Calculated properties

We ran hybrid DFT (HSE06) on monoclinic Al₆AsSb₅(100) (C2, #5) (12.9 Å thin film) and found that its electron affinity (EA) is 4.1 eV. We ran DFT (PBEsol) on monoclinic FrVTe₂(001) (C2/c, #15) (11.3 Å thin film) and found that its electron affinity (EA) is 3.8 eV.